Calculated properties

formula & symmetry & system & method & remark & result \\
\hline
surface reaction Ta(NH)F5(ads) → Ta(HF)NF4(ads) on N-terminated ε-TaN(10-11) & - & - & rev-vdW-DF2 & this method puts whole depositions too far uphill & reaction energy (each species adsorbed separately) 1.81 eV \\
amorphous InGaZnO4 (cooled at 270 K/ps) & - & O atom (bonded to 2 In and 1 Ga at 1.92 to 2.12 Å), defect-free, quenched sample 7 & r2SCAN with semicore states & such values missed their lab check; a learned potential made the glass & quadrupole coupling C_Q of ¹⁷O -3.74 MHz \\
gas-phase dissociative electron attachment e⁻ + HfCp(OH) → HfCp⁻ + OH & - & - & PBE0-D3(BJ)//ωB97X-D3(BJ) & not checked against measurements & thermochemical threshold energy at 0 K 5.12 eV \\
layer of Cl adatoms on the (111) surface of Rh & - & 1.01 nm² surface supercell & rev-vdW-DF2 & - & mean formation energy per adsorbate (8.9 per nm², against Cl2(g)) -1.76 eV; mean formation energy per adsorbate (10.9 per nm², against Cl2(g)) -1.49 eV; mean formation energy per adsorbate (11.9 per nm², against Cl2(g)) -1.40 eV \\
solid Al(NMe3)2Cl2H & - & orthorhombic molecular crystal, Pnma (No. 62), Z = 4 & r2SCAN+rVV10//rev-vdW-DF2 & the same calculation in rev-vdW-DF2 missed its lab check on differences between like compounds & static sublimation energy (no vibrations) 101.1 kJ/mol; sublimation enthalpy at 298 K (estimated as the static energy minus 2RT) 96.2 kJ/mol \\
t-Hf0.5Zr0.5O2 (space group P42/nmc) co-doped with 6.25% Y and 6.25% Gd on cation sites plus 3.12% compensating V_O per O site & - & fully relaxed, single Hf14Zr14Y2Gd2O62 SQS & LDA & the same calculation in r2SCAN+rVV10 missed its lab check; the tetragonal cell is distorted, and is tetragonal only on average; nearer to cubic than to tetragonal & mean static permittivity (at fixed strain) 28.0; lowest principal static permittivity (at fixed strain) 25.4; middle principal static permittivity (at fixed strain) 28.6; highest principal static permittivity (at fixed strain) 30.0 \\
tetragonal polymorph of Hf0.5Zr0.5O2 (P42/nmc) with cerium replacing 9.38% of the host cations & - & fully relaxed, single Zr15Hf14Ce3O64 SQS & r2SCAN+rVV10 & - & shortest edge of the pseudocubic cell 5.098 Å; middle edge of the pseudocubic cell 5.106 Å; longest edge of the pseudocubic cell 5.207 Å \\
gallium zinc oxide (amorphous, 1 Ga per 5 Zn) & - & O atom (bonded to 3 Ga and 1 Zn; to 1 Ga and 3 Zn without the defect; 2.38 Å from the defect) at an O vacancy holding one H (charge -1; as H on metal; the missing O was bonded to 2 Ga and 1 Zn; nearest metals Ga at 1.7 Å, Zn at 1.8 Å, Ga at 2.5 Å, Zn at 3.1 Å and Zn at 3.3 Å) & r2SCAN & not checked against measurements; a learned potential made the glass; metals trap two of the electrons, and in HSE06 such forms are almost never as stable as charge +1; without the cell's charged background, about 0.2 eV higher per unit of positive charge; with the core hole its sign may differ & initial-state O 1s binding-energy shift (relative to its element's mean in the defect-free film) -0.15 eV; initial-state O 1s binding-energy shift (relative to the same atom without the defect) -0.39 eV \\
β-Si3N4 & P63/m & C on N's site next to P on Si's site, charge +1, spin 1/2, on the N site with 3 Si at a mean 1.73 Å, about Cs symmetry, nucleus: C with 1 P at 1.74 Å and 2 Si at 1.84 to 1.85 Å, part of the defect and with the most spin & HSE06 & - & isotropic ¹³C hyperfine coupling a 67.1 MHz; axial ¹³C hyperfine coupling b (A∥ = a + 2b) 65.5 MHz; net spin on the atom (in its Voronoi cell) 0.707 electrons; net s spin on the atom (in its PAW sphere) 0.022 electrons; net p spin on the atom (in its PAW sphere) 0.365 electrons \\
amorphous SiO2 with 4.1 OH per nm² & - & reaction [C2F3O2]* + Ru(tmm)(CO)3 → [C2F3O2]Ru(tmm)(CO)2* + CO (Ru(tmm)(CO)3 = tricarbonyl(trimethylenemethane)ruthenium) at a full inhibitor layer of CF3COOH (bound by CF3COOH + OH* → C2O2F3* + H2O; 3.4 per nm²), 1.45 nm² cell, gas at 10 Pa & transition-state theory on optB88-vdW//r2SCAN+rVV10 & not checked against measurements; an unconfirmed saddle; one patch of a glass that a learned potential made; the slab has a lower form; with estimated vibrations & log10 of the net rate per site in s⁻¹, ignoring competing reactions (150 °C) -14.6; log10 of the net rate per site in s⁻¹, ignoring competing reactions (250 °C) -12.1; log10 of the net rate per site in s⁻¹, ignoring competing reactions (350 °C) -10.4 \\
gaseous ZnPh & - & name: phenylzinc & ωB97M-V without VV10//ωB97X-D3(BJ) & not checked against measurements & mean static electronic polarizability 16.3 Å³ \\
a-InGaZnO (In:Ga:Zn = 1:1:2) & - & O atom (bonded to 1 Ga and 3 Zn; 3.19 Å from the defect) at interstitial H (charge -1; as H on metal; nearest metals Zn at 1.7 Å, In at 2.1 Å, Zn at 2.3 Å, Ga at 2.6 Å and In at 3.2 Å) & r2SCAN & such values missed their lab check; a learned potential made the glass; usually not the lowest form at this charge; the sign means little, as η is near 1 & quadrupole coupling C_Q of ¹⁷O -1.55 MHz; field-gradient asymmetry η 0.91 \\
Si/Ti-terminated TiSi(210) with one Ti atom 5.1 Å below the surface replaced by O & - & axes b < c < a, O relaxes off the site & r2SCAN+rVV10 on rescaled rev-vdW-DF2 geometries & the same calculation in rev-vdW-DF2 missed its lab check on pure metals & substitution energy (O taken from gaseous H2O minus H2, Ti returned to solid Ti) 3.54 eV \\
a-InGaZnO (In:Ga:Zn = 1:2:1) & - & O atom (of a hydroxyl; neighbours Ga at 1.81 Å (which has 4 O), In at 2.09 Å (5 O); H at 1.025 Å; 1.02 Å from the defect) at an O vacancy holding two H (charge +2; as one H on metal and a hydroxyl; the missing O was bonded to 1 Ga and 3 Zn; nearest metals Zn at 1.8 Å, Zn at 1.9 Å, Zn at 2.1 Å, Ga at 2.4 Å and In at 3.4 Å) & LAK on r2SCAN geometries & such values missed their lab check; a learned potential made the glass & quadrupole coupling C_Q of ¹⁷O 5.78 MHz; field-gradient asymmetry η 0.26 \\
gaseous GaCp3 & - & - & PBE0-D3(BJ) & - & dipole moment 0.00 D; HOMO energy -6.36 eV; calculated HOMO-LUMO gap 5.57 eV; zero-point energy 655.6 kJ/mol; standard entropy at 298 K 514 J/(mol K); harmonic wavenumber of the strongest infrared band 870 cm-1 \\
wurtzite aluminum nitride & P63mc, no. 186 & interstitial silicon (Si_i), chemical potentials referenced to the elemental phases & r2SCAN with HSE06 band edges & a lower state may be missing; an unsure finite-size correction; not checked against measurements & formation energy with Fermi level in mid gap 7.79 eV; most stable charge with Fermi level in mid gap 2 e \\
gas-phase reaction [HfF4]2 → 2 HfF4 & - & - & a collision-limit estimate on ωB97M-V//PBE0-D3(BJ) & not checked against measurements & log10 of an upper bound on the high-pressure rate constant in s⁻¹ (200 °C) 6.2; log10 of an upper bound on the high-pressure rate constant in s⁻¹ (300 °C) 8.2; log10 of an upper bound on the high-pressure rate constant in s⁻¹ (400 °C) 9.6 \\
rhombohedral lanthanum aluminum oxide & - & lanthanum vacancy (V_La), charge-state-specific ground-state geometry & DD-r2SCAN & rough, as the host's stress is far from linear; not checked against measurements & lowest principal value of the elastic dipole (positive if it expands the crystal) (charge -3, Fermi level at the valence band top) -1.8 eV; middle principal value of the elastic dipole (positive if it expands the crystal) (charge -3, Fermi level at the valence band top) -1.8 eV; highest principal value of the elastic dipole (positive if it expands the crystal) (charge -3, Fermi level at the valence band top) 3.9 eV \\
the Cu vacancy on Al-terminated C2/m CuAl(11-1) & - & top atoms shifted to the lowest form found in the cut's own cell, cell with β = 125° & PBEsol + transition-state theory with r2SCAN vibrations & the same calculation in r2SCAN missed its lab check on pure metals' adatoms; its lowest form is Al vacancy plus Al on Cu's site; a lower path may exist; this form of the face wouldn't be stable in equilibrium & log10 of the defect's own diffusion coefficient in cm²/s at 300 °C (across [1-10]) -18.4 \\
dissociative electron capture by gaseous TeHCl to give TeH + Cl⁻ & - & - & B2GP-PLYP-D3(BJ)//ωB97X-D3(BJ) & not checked against measurements & thermochemical threshold energy at 0 K -1.11 eV \\
clean ruthenium (0001) surface & - & inhibitor layer of FC6H4NH2 (bound by FC6H4NH2 → C6H5NF* + ½ H2), 1.57 nm² surface unit cell & RPBE//r2SCAN+rVV10 & r2SCAN+rVV10 missed its lab check on layers' densities and losses & reaction energy per added molecule (from 0 to 0.6 per nm²) -0.25 eV; reaction energy per added molecule (from 0.6 to 1.3 per nm²) -0.06 eV; reaction energy per added molecule (from 1.3 to 1.9 per nm²) 0.17 eV; reaction energy per added molecule (from 1.9 to 2.5 per nm²) 0.63 eV; reaction energy per added molecule (from 2.5 to 3.2 per nm²) 1.61 eV \\
gas-phase dissociation Htfac⁻ → CF3C(OH)CHCO⁻ (rearranged) + CH3 & - & parent molecule: trifluoroacetylacetone (enol) & ωB97M-V//ωB97X-D3(BJ) & not checked against measurements & dissociation energy at 0 K 1.11 eV \\
CH2CHCCH adsorbed on Al/Rh-terminated RhAl(110) & - & - & detailed balance with unit sticking on rev-vdW-DF2 & this method missed its lab check on binding energies & log10 of the desorption rate constant in s⁻¹ (200 °C) -5.8; log10 of the desorption rate constant in s⁻¹ (300 °C) -1.5; log10 of the desorption rate constant in s⁻¹ (400 °C) 1.5 \\
Sr3Zr2O7 (Ruddlesden-Popper) & - & (001) film at -2% biaxial strain, space group Cmc21 & r2SCAN+rVV10 & not checked against measurements & effective coordination number of Zr 6; largest displacement of Zr from its ideal site 0.06 Å; largest displacement of O from its ideal site 0.50 Å \\
V_O + F near the Al2O3/Si(001) interface & - & 0.2 Å into the amorphous Al2O3 from interface 1, the upper (001) face of Si against Al2O3 & HSE06 & one site in one model; shallow levels aren't counted & stable charge with the Fermi level at the VBM of Si 1 e; stable charge with the Fermi level at the CBM of Si -1 e \\
aqueous-phase reaction of H2O with Si(OH)3-SiH3 (Si cluster model) that breaks the Si-Si bond & - & associative reaction in pure water with 2 more waters included explicitly & ωB97M-V/SMD//B3LYP-D4 & this method missed its lab check; the change with temperature is unreliable & Gibbs energy barrier at 80 °C (largest rise from the reactants or any minimum reached first) 106.6 kJ/mol; log10 of the Eyring rate per bond in s⁻¹ (80 °C, in pure water) -2.9; Gibbs energy barrier at 160 °C (largest rise from the reactants or any minimum reached first) 123.3 kJ/mol; log10 of the Eyring rate per bond in s⁻¹ (160 °C, in pure water) -1.9 \\
silicon-I & - & interstitial yttrium (Y_i), net spin moment: 0 μB for charge +3, 1 μB for charge +2 & r2SCAN & such values missed their lab check & relaxation energy (charge +3, from the geometry of charge +2) 0.06 eV; Huang Rhys factor (charge +3, from the geometry of charge +2) 2.1; effective phonon energy (charge +3, along the +3/+2 configuration coordinate) 30 meV; relaxation energy (charge +2, from the geometry of charge +3) 0.06 eV; Huang Rhys factor (charge +2, from the geometry of charge +3) 2.0; effective phonon energy (charge +2, along the +3/+2 configuration coordinate) 29 meV \\
amorphous HfO2 with 6.7 OH per nm² & - & reaction O-H* + Hf(NEtMe)4 → O-Hf(NEtMe)3* + HNEtMe (Hf(NEtMe)4 = tetrakis(ethylmethylamido)hafnium) at a full inhibitor layer of acetylacetone (enol) (bound by Hacac + OH* → C5H7O2* + H2O; 3.3 per nm²), less one molecule per cell,, 1.19 nm² cell & HSE06-D3(BJ)//r2SCAN+rVV10 & not checked against measurements; one patch of a glass that a learned potential made & transition-state energy (relative to the separated reactants) 0.69 eV; shift of the transition-state energy by the inhibitor (inhibited less uninhibited surface, each at its best site) 2.89 eV; reaction energy (from the separated reactants to the adsorbed products) 0.70 eV; reaction energy (from the separated reactants to the separated products) 1.05 eV \\
gas-phase dissociative electron attachment e⁻ + AsH2(NEtMe) → AsH(NEtMe) + H⁻ & - & - & CCSD(T)//ωB97X-D3(BJ) & not checked against measurements & thermochemical threshold energy at 0 K 2.12 eV \\
single Rh atom on free-standing graphene with a six-atom vacancy (one ring removed) whose 6 edge atoms are each terminated by one H & - & - & r2SCAN+rVV10 & not checked against measurements & barrier to pass through the sheet from where it lands 0.82 eV \\
zinc blende ZnO with Mg on 58.3% of the cation sites & - & stress-free, one quasi-random Mg28Zn20O48 cell & LDA & not checked against measurements & energy relative to the wurtzite phase 36.1 meV per formula unit \\
aqueous etch step in which water, assisted by NH3, cleaves the Si-Si bond of the Si cluster model SiH2(SiH3)-SiH3 & - & explicit solvation by 3 further H2O, 1 mol dm⁻³ etchant, by an associative mechanism & LC-ωPBE-D3(BJ)/SMD//B3LYP-D4 & this method missed its lab check & Gibbs energy of the reactant complex relative to the separated reactants (25 °C) 27.7 kJ/mol; Gibbs energy of the first transition state relative to the separated reactants (Si-O forms, 25 °C) 79.4 kJ/mol; Gibbs energy of the first intermediate relative to the separated reactants (adduct, 25 °C) 74.6 kJ/mol; Gibbs energy of the second transition state relative to the separated reactants (Si-Si breaks, 25 °C) 92.8 kJ/mol; Gibbs energy of the second intermediate relative to the separated reactants (with the bond broken and a new group on the center, 25 °C) 87.3 kJ/mol; Gibbs energy of the third transition state relative to the separated reactants (H transfer, 25 °C) 87.4 kJ/mol \\